NaYbTe<sub>2</sub> (R-3m) by HSEsol (remark: 4f levels left out) => calculated bandgap energy 1.9 eV
CsCl-type AuLi (Pm-3m), on the lattice of AuZn by GGA-PBEsol => calculated bandgap energy 0.0 eV
CoCuSi<sub>2</sub> (Pmn2<sub>1</sub>), on the lattice of CoAuSi2 by GGA-PBE => calculated bandgap energy 0.0 eV
GeSi<sub>5</sub> (Pmma), at 3 GPa by GGA-PBE => calculated bandgap energy 0.5 eV
ordered Hf<sub>0.5</sub>Zr<sub>0.5</sub>O<sub>2</sub> (P-4m2), -2% biaxial strain in the (001) plane by r²SCAN+rVV10 => calculated bandgap energy 4.9 eV
TiSiC<sub>2</sub> (R3m) by r²SCAN => calculated bandgap energy 1.6 eV
BiInBr6, sheet, +4.8% biaxial strain in its plane by DFT-LDA => calculated bandgap energy 2.8 eV
YLu<sub>3</sub>Ni<sub>4</sub>Sb<sub>4</sub> (P-43m) by HSE03 => calculated bandgap energy 0.3 eV